Calculated properties

trigonal MgLaNi2Ga2 (P-3m1, trigonal), +0.8% (0001) biaxial strain | r²SCAN | density of states N(E) averaged over approximately EF ± 0.2 eV 0.563 states/eV per atom | E_strain 1.247 meV/atom | mean in-plane stress σ∥ (positive = tensile) 1.609 GPa